Task: estimate the LAK result for Si substituting for P (site 5 of 6) in In2GaP3 (P3m1) (4.17% Si) (remark: doubtful).
Answer: net μ_spin per cell 0.333 μB and largest on-site spin moment 0.040 μB

Task: estimate the vdW-DF2 result for K2TaNbO6 (P4mm) (remark: doubtful: it includes the strain energy of another functional's geometry).
Answer: heat of formation -2.99 eV atom⁻¹

Task: estimate the GGA-PBE result for Cs2Ag4Cl4IBr (Pm) (remark: doubtful).
Answer: hole effective mass (harmonic mean over directions) 2.031 m_0

Task: estimate the DFT-LDA result for a free-standing 2D crystal of InAl2P3 (P3m1) (1-layer) (remark: doubtful).
Answer: density of states N(E) averaged over approximately E_F ± 0.2 eV 0.349 states/eV per atom

Q: What does GGA-PBE give for the (11-20) surface of Ge3C (P3m1) (7.1 Å film)?
A: The electron affinity (EA) is 4.22 eV.

Task: estimate the MACE-MPA-0 (machine-learned potential) result for the (11-20) surface plane of La2Ni2I (P-6m2) (4.1 Å thick layer).
Answer: E_surf 0.67 J/m²

When LaCu2Ni3 (P6/mmm) is measured, the formation enthalpy is -128.3 kJ/mol (298 K).
Q: What does SCAN give for LaCu2Ni3 (P6/mmm) (remark: doubtful: it includes the strain energy of another functional's geometry)?
A: The heat of formation is -0.23 eV atom⁻¹.

Q: What does vdW-DF2 give for Co substituting for Ni (Co_Ni) in NiIrGe (P4/nmm) (Co doping level: 12.5%) (remark: doubtful: the average over energy may be far from the value at the Fermi level itself, and can even change the other way)?
A: The density of states N(E) averaged over approximately E_F ± 0.4 eV is 0.820 states/eV per atom.

Q: What does HSE06@PBE give for the (010) surface plane of Ga2AlAs3 (Imm2) (18.3 Å thick layer)?
A: The electron affinity (EA) is 3.84 eV.

Task: estimate the rev-vdW-DF2 result for a free-standing 2D crystal of Hf2TiS3Se3 (Cm) (2 monolayers).
Answer: valence band maximum below the vacuum level 5.74 eV

Task: estimate the GGA-PBEsol result for the (100) surface plane of Cs3BrI2 (Cmmm) (12.6 Å thick layer).
Answer: average nearest-neighbor distance ⟨d_NN⟩ 3.752 Å, separation of the film's two opposite outermost atomic planes 9.595 Å and shortest interatomic contact 3.685 Å

Q: What does SevenNet-0+D3(BJ) (machine-learned potential) give for Al substituting for In (Al_In) in Sc2InN3 (P-3m1) (substitution level 1/6)?
A: The substitution energy is -2.38 eV.